Calculated properties

1. slab model of the orthorhombic Pca21 ZrO<sub>2</sub> (011) surface (free-standing, 8 cation layers), bulk P along [001], NH<sub>3</sub> surface density of 1 per 38 Å² on each of the two faces: r2SCAN+rVV10 (remark: not checked against measurements; it may have no barrier to the lower form; only metastable) interlayer relaxation between cation layers 1 and 2 relative to the bulk (numbered from the positive polar surface) -19.0 %, interlayer relaxation between cation layers 2 and 3 relative to the bulk (numbered from the positive polar surface) 11.3 %, interlayer relaxation between cation layers 3 and 4 relative to the bulk (numbered from the positive polar surface) -3.8 %, interlayer relaxation between cation layers 4 and 5 relative to the bulk (numbered from the positive polar surface) 6.0 %, interlayer relaxation between cation layers 5 and 6 relative to the bulk (numbered from the positive polar surface) -5.4 %, interlayer relaxation between cation layers 6 and 7 relative to the bulk (numbered from the positive polar surface) 7.8 %
2. free-standing (100) slab of antipolar orthorhombic (Pbca) HfO<sub>2</sub> with 6 cation layers, hkl for a 10.0 × 5.2 × 5.0 Å cell, 1 O_ads (peroxo) per 26 Å² cell per side: r2SCAN+rVV10 (remark: not checked against measurements) percent change in the distance between cation planes 1 and 2 with respect to the bulk (counting inward from each surface and averaging the two) 10.9 %, percent change in the distance between cation planes 2 and 3 with respect to the bulk (counting inward from each surface and averaging the two) -0.3 %, percent change in the distance between cation planes 3 and 4 with respect to the bulk (counting inward from each surface and averaging the two) 0.4 %
3. vacuum-separated Hf<sub>0.5</sub>Zr<sub>0.5</sub>O<sub>2</sub> (110) slab containing 8 cation layers and constructed from the monoclinic structure (space group P21/c), ordering: alternating Hf/Zr planes, surface substitution: O → 2 F, substitutions per face per cell: 2, cell area: 38 Å²: r2SCAN+rVV10 (remark: not checked against measurements) (d_1,2 − d<sub>bulk</sub>)/d<sub>bulk</sub> for cation planes numbered from the face with higher E<sub>vac</sub> 3.7 %, (d_2,3 − d<sub>bulk</sub>)/d<sub>bulk</sub> for cation planes numbered from the face with higher E<sub>vac</sub> -2.2 %, (d_3,4 − d<sub>bulk</sub>)/d<sub>bulk</sub> for cation planes numbered from the face with higher E<sub>vac</sub> 2.2 %, (d_4,5 − d<sub>bulk</sub>)/d<sub>bulk</sub> for cation planes numbered from the face with higher E<sub>vac</sub> -1.0 %, (d_5,6 − d<sub>bulk</sub>)/d<sub>bulk</sub> for cation planes numbered from the face with higher E<sub>vac</sub> 2.0 %, (d_6,7 − d<sub>bulk</sub>)/d<sub>bulk</sub> for cation planes numbered from the face with higher E<sub>vac</sub> -2.1 %